{"compound": "gaseous CoCp(CO)(NCMe)", "system": "NCMe: acetonitrile", "method": "ωB97M-V//PBE0-D3(BJ)", "remark": "a ground state's spin is unsure", "singlet–triplet splitting, E_T − E_S [kJ/mol]": 1.8}
{"compound": "gas-phase reaction Pt(PF3)3 → Pt(PF3)2 + PF3", "method": "a collision-limit estimate on PBE0-D3(BJ)", "remark": "not checked against measurements", "log10 of an upper bound on the high-pressure rate constant in s⁻¹ at 200 °C": 3.0, "log10 of an upper bound on the high-pressure rate constant in s⁻¹ at 300 °C": 5.7, "log10 of an upper bound on the high-pressure rate constant in s⁻¹ at 400 °C": 7.6}
{"compound": "reaction Ru(cymene)(chd)* → Ru(cyclo[C(CH(CH3)2)CHCHC(CH2)CHCH])(chd)* + H* on Ru(0001) precovered with 5.0 H per nm²", "system": "1.59 nm² cell, chd: 1,3-cyclohexadiene, cymene: p-cymene", "method": "r2SCAN+rVV10//rev-vdW-DF2", "remark": "the same calculation in rev-vdW-DF2 missed its lab check on clean surfaces' barriers; the search may have missed a lower arrangement of the layer", "activation energy from the adsorbed reactant [eV]": 0.36, "E_TS(covered) − E_TS(clean), both relative to the gas phase [eV]": 0.12}
{"compound": "amorphous mixed oxide of indium, gallium and zinc in the atomic proportions 2:1:2", "system": "Zn atom (bonded to 4 O; 3.72 Å from the defect) at interstitial H (charge -1; as H on metal; nearest metals Zn at 1.6 Å, Ga at 1.8 Å, In at 3.0 Å, Zn at 3.5 Å and In at 3.5 Å)", "method": "HSE06 on r2SCAN geometries", "remark": "such values missed their lab check; a learned potential made the glass; usually not the lowest form at this charge; includes a lasting rearrangement of the glass", "⁶⁷Zn NQCC (C_Q) [MHz]": 13.4}
{"compound": "In/Ta co-substituted HfO2 (monoclinic, P21/c) with cation fractions of 3.12% and 3.12%, respectively", "system": "stress-free, one quasi-random Hf30InTaO64 cell", "method": "r2SCAN+rVV10", "remark": "not checked against measurements", "mean electronic dielectric constant": 4.61}
{"compound": "non-crystalline SiO2 with 4.1 surface OH groups per square nanometer", "system": "reaction O-H* + SiH(NMe2)3 → O-SiH(NMe2)2* + HNMe2 (SiH(NMe2)3 = tris(dimethylamino)silane) at a full inhibitor layer of (dimethylamino)trimethylsilane (bound by SiMe3(NMe2) + H* → SiC3H9* + C2H7N; 2.8 per nm²), 1.45 nm² cell", "method": "rev-vdW-DF2//r2SCAN+rVV10", "remark": "not checked against measurements; one patch of a glass that a learned potential made; the by-product is still bonded; the slab has a lower form", "reaction energy to the intermediate prior to byproduct loss, referenced to infinitely separated reactants [eV]": 1.58}
{"compound": "surface step MoOCl4* + Al* → MoOCl3* + AlCl* on the (110) face of molybdenum", "method": "optB88-vdW//rev-vdW-DF2", "remark": "this method puts whole depositions too far uphill", "surface reaction energy ΔE, each adsorbate in its own cell [eV]": -0.76}
{"compound": "gas-phase reaction FeI2 → FeI + I", "method": "a collision-limit estimate on ωB97M-V//PBE0-D3(BJ)", "remark": "not checked against measurements; unsure, as CCSD(T) disagrees; a ground state's spin is unsure", "log10 of an upper bound on the high-pressure rate constant in s⁻¹ at 200 °C": -17.0, "log10 of an upper bound on the high-pressure rate constant in s⁻¹ at 300 °C": -11.2, "log10 of an upper bound on the high-pressure rate constant in s⁻¹ at 400 °C": -7.1}
{"compound": "adsorbed F2 on the hydroxylated (-111) surface of monoclinic ZrO2, with 4.5 bridging OH groups per nm²", "system": "coverage 0.75 per nm², reacted: split into 2 × F (on Zr), 1 F-F bond opened", "method": "ωB97M-V//r2SCAN+rVV10", "remark": "not checked against measurements", "reactive adsorption energy from the gas (negative if exothermic) [eV]": -4.37}
{"compound": "a Ge dangling bond (backed by two Ge and one Si) near the interface of SiO2 on relaxed Si0.25Ge0.75(001)", "system": "0.5 Å into the Si0.25Ge0.75 from interface 2, total charge 0, reaction: Ge• + H2 → Ge-H + H", "method": "RPBE", "remark": "one path at one site in one model; the released atom ends up bonded, not free; the same calculation in HSE06 missed its lab check", "relative energy of the initial state (zero: separated neutral dangling bond and H2 gas molecule) [eV]": 0.10, "reaction energy referenced to isolated reactants, with the products fully separated [eV]": 1.61}
{"compound": "the gas-phase dissociative ionization e⁻ + Hf(SH)4 → Hf(SH)3 + SH⁺ + 2 e⁻", "method": "B2GP-PLYP-D3(BJ)//ωB97X-D3(BJ)", "remark": "not checked against measurements", "thermodynamic threshold energy at 0 K [eV]": 14.51}
{"compound": "oxygen vacancy near the SiO2/Si(111) interface", "system": "3.8 Å into the amorphous SiO2 from interface 2, at a site bonded to 2 Si", "method": "TASK", "remark": "one site in one model; the same calculation in HSE06 missed its lab check", "disproportionation energy U_eff for 2 D^q → D^(q+1) + D^(q−1), q = +1 [eV]": -1.57}
{"compound": "octafluorocyclobutane adsorbed on bare Si0.5Ge0.5(100), with buckled dimers (p(2×2))", "system": "coverage 0.82 per nm², intact", "method": "rev-vdW-DF2//r2SCAN+rVV10", "remark": "the same calculation in r2SCAN+rVV10 missed its lab check; one random arrangement of the alloy", "adsorption energy E_ads (negative = exothermic) [eV]": -0.33}
{"compound": "wurtzite GaN with Gd on 4.17% of the cation sites", "system": "stress-free, one quasi-random Ga46Gd2N48 cell, lowest unconstrained path found for polarization reversal in 48 formula units", "method": "HSE06 on r2SCAN+rVV10 geometries", "remark": "4f levels left out", "calculated energy gap (at the transition state) [eV]": 3.0}
{"compound": "moly disilicide (MoSi2)", "space_group": "I4/mmm, #139", "system": "unsupported 0.59-nm-thick nanosheet with (101) faces, made, 6 atomic layers, both faces Si-terminated and cut 0.99 Å above the next Mo layer, with 7.4 F atoms/nm² adsorbed in an ordered layer on the top face", "method": "PBEsol on rescaled r2SCAN geometries", "remark": "this method missed its lab check on elements' work functions", "mean work function φ (upper and lower surfaces) [eV]": 4.99}
{"compound": "reaction Ni(Cp)* + H* → Ni* + CpH* on Ni/Si-terminated NiSi(111)", "method": "harmonic transition-state theory on r2SCAN+rVV10//rev-vdW-DF2", "remark": "the same calculation in rev-vdW-DF2 missed its lab check on barriers; the saddle is only one stage's, and another may be higher; DFT didn't follow the whole path", "common logarithm of the rate constant of the forward reaction in s⁻¹ per site, at 200 °C and unit coverages": -4.1, "common logarithm of the rate constant of the forward reaction in s⁻¹ per site, at 300 °C and unit coverages": -1.0, "common logarithm of the rate constant of the forward reaction in s⁻¹ per site, at 400 °C and unit coverages": 1.2, "base-10 logarithm of the per-site reverse rate constant in s⁻¹ at 300 °C and unit coverages": 2.3}
{"compound": "monoclinic HfO2", "space_group": "P21/c", "system": "Ba on Hf's site next to N on O's site, charge +3, at a 3-fold site of O, C1 symmetry, local vibrational mode: the 2nd highest of 2, mainly a stretch of O-N", "method": "r²SCAN", "fraction of the mode's kinetic energy localized on the defect's N atom": 0.58, "fractional contribution to the kinetic energy of the mode from one oxygen atom located 1.28 Å from the defect nitrogen": 0.39}
{"compound": "the reaction CH3C(C)CH* → CH3CC* + CH* on Si-terminated Mo5Si3(110)", "method": "r2SCAN+rVV10//rev-vdW-DF2", "remark": "the same calculation in rev-vdW-DF2 missed its lab check", "activation energy from the adsorbed reactant [eV]": 0.80}
{"compound": "O-site N in amorphous In-Ga mixed oxide ([In]:[Ga] = 1:2)", "system": "at an O site originally bonded to Ga at 1.93 Å, Ga at 1.95 Å, Ga at 1.97 Å, In at 2.15 Å", "method": "HSE", "remark": "a learned potential made the glass; not checked against measurements, and a related check on crystals missed; a single hole may be bound too weakly; one site in one model; may include the glass's own relaxation; includes a lasting rearrangement of the glass", "(+1/0) thermodynamic transition level below the conduction band edge [eV]": 0.82, "(0/−1) thermodynamic transition level below the conduction band edge [eV]": 0.68, "(+1/0) thermodynamic transition level above the valence band edge [eV]": 2.14, "(0/−1) thermodynamic transition level above the valence band edge [eV]": 2.28}
{"compound": "S_Si in TiSi2(111) (C54 phase, Si termination, depth 4.4 Å)", "system": "axes a < b < c", "method": "r2SCAN+rVV10 on rescaled rev-vdW-DF2 geometries", "remark": "the same calculation in rev-vdW-DF2 missed its lab check on pure metals; the clean surface is partly reconstructed", "S_Si defect formation energy with chemical potentials from gas-phase H2S minus H2 for S and the elemental solid for Si [eV]": 0.08}
{"compound": "InGaZnO4 with an amorphous structure", "system": "O atom (neighbours Ga at 1.85 Å (which has 4 O), In at 2.08 Å (3 O), In at 2.26 Å (6 O); 3.91 Å from the defect) at an O vacancy holding one H (charge -1; as H on metal; the missing O was bonded to 1 In and 3 Zn; nearest metals Zn at 1.7 Å, Zn at 1.9 Å, Zn at 2.6 Å, In at 3.1 Å and Ga at 3.3 Å)", "method": "LAK ΔSCF on r2SCAN geometries", "remark": "not checked against measurements; a learned potential made the glass; metals trap two of the electrons, and in HSE06 such forms are almost never as stable as charge +1; without the cell's charged background, about 0.2 eV higher per unit of positive charge", "O 1s core-level binding energy shift relative to the O average in the defect-free film [eV]": -1.01}
{"compound": "the gas-phase dissociative ionization e⁻ + Ru(C2H4)(CO)4 → Ru(C2H4)(CO)3 + CO⁺ + 2 e⁻", "method": "B2GP-PLYP-D3(BJ)//ωB97X-D3(BJ)", "remark": "not checked against measurements", "thermodynamic threshold energy at 0 K [eV]": 15.50}
{"compound": "bare W(100)", "system": "one impact of a neutral 8 eV He atom, incident along the normal, on a line that passes 1.27 Å from W at the top and 1.01 Å from W 1.5 Å below the top, slab at 0 K, at the moment of the greatest force on the projectile", "method": "r2SCAN+rVV10 on r2SCAN geometries", "remark": "not checked against measurements; one trajectory, not a mean", "potential energy V (zero for the slab at rest with the projectile far away) [eV]": 4.36}
{"compound": "the reaction TiH(NH)F* → TiHF* + NH* on N/Ti-terminated TiN(100)", "method": "optB88-vdW//rev-vdW-DF2", "remark": "this method puts whole depositions too far uphill", "surface reaction energy ΔE, each adsorbate in its own cell [eV]": 2.07}